[r2SCAN] InP (indium monophosphide) (#216), V_P at the P core of the 90° Shockley partial dislocation, Burgers vector 1/6⟨112⟩, line along ⟨110⟩, glide plane (111), core structure: glide set, with the double-period reconstruction, one defect per 16.7 Å of line (remark: not checked against measurements; a neighbour fills the vacancy at the core or in the bulk): transition level above the bulk valence band (+1/-1, in the bulk) = 0.76 eV